Mn3MoN4 (space group Pmn21, orthorhombic) was studied in r²SCAN, where its altermagnetic (AM) stabilisation energy ΔE = min(E_non-AM) − min(EAM) equals -33.1 meV per magnetic atom.
chromous orthosilicate (space group Fddd, orthorhombic) was studied in r²SCAN, where its altermagnetic (AM) stabilisation energy ΔE = min(E_non-AM) − min(EAM) equals -7.0 meV per magnetic atom.
FeGaGe (space group Fddd, orthorhombic) was studied in r²SCAN, where its altermagnetic (AM) stabilisation energy ΔE = min(E_non-AM) − min(EAM) equals -21.8 meV per magnetic atom.
Within r²SCAN, Ba3Cr2MnRu3H18 (space group Cc) is found to have an altermagnetic (AM) stabilisation energy ΔE = min(E_non-AM) − min(EAM) of -13.2 meV per magnetic atom.
PdV4O9 (space group P4/n, tetragonal) was studied in r2SCAN+U, where its altermagnetic (AM) stabilisation energy ΔE = min(E_non-AM) − min(EAM) equals -1.0 meV per magnetic atom.
Within r2SCAN+U+rVV10, copper monoxide (space group C2/c, monoclinic) is found to have an altermagnetic (AM) stabilisation energy ΔE = min(E_non-AM) − min(EAM) of -6.8 meV per magnetic atom.
Within r²SCAN, LaCoGe (space group I41md, tetragonal) is found to have an altermagnetic (AM) stabilisation energy ΔE = min(E_non-AM) − min(EAM) of 0.0 meV per magnetic atom.
Pr2CoNiC2 (space group I41/amd, tetragonal) was studied in r²SCAN, where its altermagnetic (AM) stabilisation energy ΔE = min(E_non-AM) − min(EAM) equals -16.5 meV per magnetic atom.
BiRuO4 (space group P21/c, monoclinic) was studied in r²SCAN, where its altermagnetic (AM) stabilisation energy ΔE = min(E_non-AM) − min(EAM) equals -8.7 meV per magnetic atom.
Within r2SCAN+U, LuTiO3 (space group Pnma) is found to have an altermagnetic (AM) stabilisation energy ΔE = min(E_non-AM) − min(EAM) of -4.0 meV per magnetic atom.
Within r²SCAN, GdCo (space group P63/mmc, hexagonal) is found to have an altermagnetic (AM) stabilisation energy ΔE = min(E_non-AM) − min(EAM) of -184.6 meV per magnetic atom.
Co2Mn2VO6(PO4) (space group C2, monoclinic) was studied in r2SCAN+U, where its altermagnetic (AM) stabilisation energy ΔE = min(E_non-AM) − min(EAM) equals -9.3 meV per magnetic atom.
Within r2SCAN+U, rutile molybdenum(IV) oxide (space group P42/mnm, tetragonal) is found to have an altermagnetic (AM) stabilisation energy ΔE = min(E_non-AM) − min(EAM) of -178.8 meV per magnetic atom.
CuNi2O4 (space group C2/c, monoclinic) was studied in r2SCAN+U, where its altermagnetic (AM) stabilisation energy ΔE = min(E_non-AM) − min(EAM) equals -1.7 meV per magnetic atom.
Within r2SCAN+U, GdCu2O4 (space group C2/c, monoclinic) is found to have an altermagnetic (AM) stabilisation energy ΔE = min(E_non-AM) − min(EAM) of -0.4 meV per magnetic atom.
Within r2SCAN+U, Cu2ZnO3 (space group F222, orthorhombic) is found to have an altermagnetic (AM) stabilisation energy ΔE = min(E_non-AM) − min(EAM) of -2.1 meV per magnetic atom.
Mo2O5 (space group Pnna) was studied in r2SCAN+U, where its altermagnetic (AM) stabilisation energy ΔE = min(E_non-AM) − min(EAM) equals -3.1 meV per magnetic atom.
dicobalt silicate (space group Fddd, orthorhombic) was studied in r²SCAN, where its altermagnetic (AM) stabilisation energy ΔE = min(E_non-AM) − min(EAM) equals -2.5 meV per magnetic atom.
Within r2SCAN+U+rVV10, Cu2GeO4 (space group I41/a, tetragonal) is found to have an altermagnetic (AM) stabilisation energy ΔE = min(E_non-AM) − min(EAM) of -1.0 meV per magnetic atom.
Within r²SCAN, MgMn2CSb (space group P4/mmm, tetragonal) is found to have an altermagnetic (AM) stabilisation energy ΔE = min(E_non-AM) − min(EAM) of -61.2 meV per magnetic atom.
Within r²SCAN, SrCoN (space group I4/mmm) is found to have an altermagnetic (AM) stabilisation energy ΔE = min(E_non-AM) − min(EAM) of -122.9 meV per magnetic atom.
Within r2SCAN+U, trititanium pentaoxide (space group Cc, monoclinic) is found to have an altermagnetic (AM) stabilisation energy ΔE = min(E_non-AM) − min(EAM) of -4.3 meV per magnetic atom.
BaCu2O3 (space group I41/amd, tetragonal) was studied in r2SCAN+U, where its altermagnetic (AM) stabilisation energy ΔE = min(E_non-AM) − min(EAM) equals -4.8 meV per magnetic atom.
Within r²SCAN, MnInO(AsO4) (space group C2/c) is found to have an altermagnetic (AM) stabilisation energy ΔE = min(E_non-AM) − min(EAM) of -3.9 meV per magnetic atom.